* tetragonal HfSnO<sub>4</sub> in I4<sub>1</sub>/amd, no. 141: DFT (PBEsol) calculated bandgap 2.46 eV
* Y2SSe2 in R-3m, on the lattice of Bi2SSe2: rVV10 calculated bandgap 1.67 eV